Calculated properties

(01-12) face of α-AlF3 after addition of one AlF3 formula unit, reaction Al* + 3 F* + 3 CH3COOH(g) → Al(CH3COO)3(g) + 3 HF(g) at the added Al atom (originally bonded to 5 F), 1.92 nm² slab cell by ωB97M-V//r2SCAN+rVV10 (remark: r2SCAN+rVV10 missed its lab check on which materials etch) => ΔE_overall per atom removed 2.89 eV
amorphous ZrF4 model, reaction Zr* + 4 F* + 4 SiI4(g) → Zr vacancy + ZrI4(g) + 4 SiFI3(g) at a top Zr atom (originally bonded to 6 F), 1.39 nm² slab cell by HSE06-D3(BJ)//r2SCAN+rVV10 (remark: r2SCAN+rVV10 missed its lab check on which materials etch; one site of one small amorphous model) => ΔE_overall per atom removed 1.98 eV
GaF3 (bulk) (space group R-3c), etch reaction GaF3(s) + 3 H2(g) → GaH3(g) + 3 HF(g) by HSE06-D3(BJ)//r2SCAN+rVV10 (remark: only r2SCAN+rVV10 has a lab check's verdict) => ΔE_overall per atom removed 4.05 eV
fluorinated rutile SnO2(110) slab with 9.3 surface F per nm², reaction Sn* + 4 F* + 3 Ga(NMe2)3(g) → Sn vacancy + SnF(NMe2)3(g) + 3 GaF(NMe2)2(g) at a top Sn atom (originally bonded to 5 O and 1 F), 1.29 nm² slab cell by HSE06-D3(BJ)//r2SCAN+rVV10 (remark: r2SCAN+rVV10 missed its lab check on which materials etch; sensitive to the slab's thickness) => ΔE_overall per atom removed 5.00 eV
fluorinated monoclinic HfO2(-111), with 18.3 F per nm², reaction Hf* + 4 F* + 3 H(Me2amd)(g) → Hf vacancy + HfF(Me2amd)3(g) + 3 HF(g) (Me2amd = N,N'-dimethylacetamidinate) at a top Hf atom (originally bonded to 6 F; already out on the surface, 6.3 Å from its lattice site), in a rebuilt form of the surface, 1.31 nm² cell by RPBE//r2SCAN+rVV10 (remark: r2SCAN+rVV10 missed its lab check on which materials etch; the surface has many rebuilt forms, and lower ones may exist; the surface is metastable, as it has a lower form) => ΔE_overall per atom removed 3.29 eV
LaF3(0001) surface, reaction La* + 3 F* + 2 PEt3(g) → La vacancy + LaF3(PEt3)2(g) at a top La atom (originally bonded to 9 F), 1.33 nm² slab cell by ωB97M-V//r2SCAN+rVV10 (remark: not checked against measurements) => ΔE_overall per atom removed 4.75 eV
ScF3 (bulk) (space group Pm-3m), etch reaction ScF3(s) + CH3CN(g) → ScF3(CH3CN)(g) by HSE06-D3(BJ)//r2SCAN+rVV10 (remark: only r2SCAN+rVV10 has a lab check's verdict) => ΔE_overall per atom removed 2.43 eV
bulk MgF2 (space group P42/mnm), etch reaction MgF2(s) + C2H6(g) → MgF(C2H5)(g) + HF(g) by ωB97M-V//r2SCAN+rVV10 (remark: only r2SCAN+rVV10 has a lab check's verdict) => ΔE_overall per atom removed 6.31 eV